DFT results

At the MS-B86bl level, InLaPt4 (F-43m) shows a DOS near EF (about ±0.2 eV) of 0.471 states/eV per atom.